Calculations on a neutral F interstitial in Rb2OsF6 (space group Fm-3m) (36-atom cell) with r²SCAN+D3(BJ)-ATM (remark: doubtful: the cells may differ in a second way, such as a distortion that only some of them made, so their differences needn't come from the stated change) yield a N(E) within ~0.4 eV of EF of 0.169 states/eV per atom.